Computed values

[HISS] Ti₇CN₆ in C2/m, no. 12: density of states N(E) averaged over approximately EF ± 0.4 eV = 0.306 states/eV per atom
[rev-vdW-DF2] intermetallic Nb₂W₃Mo₂ in R3̄m, no. 166, W_Nb⁰, periodic cell with 28 atoms: density of states N(E) averaged over approximately EF ± 0.4 eV = 0.466 states/eV per atom
[HSE06] VPd2NiGe2 in P21/m: density of states N(E) averaged over approximately EF ± 0.4 eV = 0.396 states/eV per atom
[r²SCAN+SOC] intermetallic PtAu₄Ag in Cmc2₁, no. 36, Vac_Ag⁰, periodic cell with 36 atoms: density of states N(E) averaged over approximately EF ± 0.4 eV = 0.368 states/eV per atom
[AM05] intermetallic RuIr₃ in P6₃/mmc, no. 194: density of states N(E) averaged over approximately EF ± 0.4 eV = 1.113 states/eV per atom
[r²SCAN] Hf3Cu4Si2 in P-62m: density of states N(E) averaged over approximately EF ± 0.4 eV = 0.310 states/eV per atom
[r²SCAN] Pd₄Pt₂Fe₄CrMn in P1̄, no. 2: density of states N(E) averaged over approximately EF ± 0.4 eV = 0.723 states/eV per atom, spin polarization near the Fermi level = -21.96 %, largest local magnetic moment (spin contribution) = 3.944 μB
[LDA] Sc₄CN in C2/m, no. 12: density of states N(E) averaged over approximately EF ± 0.4 eV = 0.743 states/eV per atom
[PBEsol] intermetallic ZrFeNi₃Pd in R3m, no. 160: density of states N(E) averaged over approximately EF ± 0.4 eV = 1.023 states/eV per atom, spin polarization near the Fermi level = -56.18 %, largest local magnetic moment (spin contribution) = 2.820 μB
[PBEsol] ScCu₄P₂ (scandium copper phosphide) in P4₂/mnm, no. 136, Vac_Sc⁰, periodic cell with 28 atoms: density of states N(E) averaged over approximately EF ± 0.4 eV = 0.269 states/eV per atom
[r²SCAN] Hf₆PdAs₂ (hafnium palladium arsenide) in P31m, no. 157, Zr_Hf (4-fold site), substituted fraction x = 1/18: density of states N(E) averaged over approximately EF ± 0.4 eV = 0.563 states/eV per atom
[r²SCAN-L] intermetallic Ru₂Pt₂NiAl₅ in P4/mmm, no. 123, Al_Pt⁰, periodic cell with 40 atoms: density of states N(E) averaged over approximately EF ± 0.4 eV = 0.377 states/eV per atom
[PBEsol] intermetallic Y₂ScAu₂ in P4/mbm, no. 127: density of states N(E) averaged over approximately EF ± 0.4 eV = 1.186 states/eV per atom
[PBEsol] Mg3Ni2Ga in Fd-3m, neutral C interstitial, 24-atom cell: density of states N(E) averaged over approximately EF ± 0.4 eV = 0.435 states/eV per atom
[HSE06] Zr₃Ge₂ (zirconium germanide) in P4/mbm, no. 127, Hf_Zr (4-fold site), substituted fraction x = 1/18: density of states N(E) averaged over approximately EF ± 0.4 eV = 0.577 states/eV per atom
[r²SCAN] bcc V, Sb_V, substituted fraction x = 1/32: density of states N(E) averaged over approximately EF ± 0.4 eV = 1.431 states/eV per atom
[r²SCAN] intermetallic Rh₂NiAl₃ in P4/mmm, no. 123: density of states N(E) averaged over approximately EF ± 0.4 eV = 0.371 states/eV per atom, Hill-averaged shear modulus GH = 93.62 GPa, modulus of elasticity (Hill average) = 243.1 GPa, elastic stiffness constant C11 = 295.6 GPa, elastic stiffness constant C12 = 139.7 GPa, elastic stiffness constant C13 = 167.8 GPa
[HSE06] intermetallic Sc₅Co₂Ag in Fmmm, no. 69: density of states N(E) averaged over approximately EF ± 0.4 eV = 0.731 states/eV per atom
[HSE06] intermetallic NbMoAg₂Al₄ in Pmm2, no. 25, Vac_Al⁰ (site 1 of 4), periodic cell with 32 atoms: density of states N(E) averaged over approximately EF ± 0.4 eV = 0.567 states/eV per atom
[r²SCAN] Hf₃GeCN in P3̄m1, no. 164, O_N, 25% O doping: density of states N(E) averaged over approximately EF ± 0.4 eV = 0.311 states/eV per atom
[r²SCAN+SOC] β-AlCo, Zr_Al, substituted fraction x = 1/16: density of states N(E) averaged over approximately EF ± 0.4 eV = 0.513 states/eV per atom
[AM05] Co₄AgSe₈ (cobalt silver selenide) in I4̄m2, no. 119, Seᵢ⁰, periodic cell with 26 atoms: density of states N(E) averaged over approximately EF ± 0.4 eV = 0.574 states/eV per atom
[PBEsol] Hf3AuN in Pm-3m, neutral Au vacancy, 40-atom cell: density of states N(E) averaged over approximately EF ± 0.4 eV = 0.587 states/eV per atom
[r²SCAN] CaCuPtGe₂ (calcium copper platinum germanide) in I4̄m2, no. 119, Na_Ca, substituted fraction x = 1/5: density of states N(E) averaged over approximately EF ± 0.4 eV = 0.412 states/eV per atom
[LDA] Fe2RuIr8 in C2/m (remark: not the ground state): density of states N(E) averaged over approximately EF ± 0.4 eV = 1.001 states/eV per atom, spin polarization near the Fermi level = -3.23 %, largest local magnetic moment (spin contribution) = 2.182 μB
[r²SCAN] CaMn₃V₄O₁₂ (calcium manganese vanadium oxide) in Im3̄, no. 204, Fe_V, substituted fraction x = 1/8: density of states N(E) averaged over approximately EF ± 0.4 eV = 0.341 states/eV per atom, spin polarization near the Fermi level = 60.91 %, M_tot per cell = 40.98 μB, largest local magnetic moment (spin contribution) = 4.021 μB
[WC] FeRh2Al3 in P4/mmm, neutral Rh vacancy, 24-atom cell: density of states N(E) averaged over approximately EF ± 0.4 eV = 0.543 states/eV per atom
[HSE12s] intermetallic Ir₂ZnGa in Fm3̄m, no. 225, Ge_Ga, substituted fraction x = 1/8: density of states N(E) averaged over approximately EF ± 0.4 eV = 0.191 states/eV per atom
[r²SCAN+rVV10] intermetallic Ti₂Ni in Fd3̄m, no. 227, In_Ti (6-fold site), substituted fraction x = 1/16: density of states N(E) averaged over approximately EF ± 0.4 eV = 1.155 states/eV per atom
[LDA] Co₁₇NiP₉ (cobalt nickel phosphide) in Cm, no. 8: density of states N(E) averaged over approximately EF ± 0.4 eV = 1.032 states/eV per atom, spin polarization near the Fermi level = -37.27 %, largest local magnetic moment (spin contribution) = 0.817 μB
[MS0] La2Pd6B in P-3m1: density of states N(E) averaged over approximately EF ± 0.4 eV = 0.294 states/eV per atom
[HSE06] Lu₄Ru₇Ge₆ (lutetium ruthenium germanide) in Im3̄m, no. 229, Ru_Lu⁰, periodic cell with 34 atoms: density of states N(E) averaged over approximately EF ± 0.4 eV = 0.420 states/eV per atom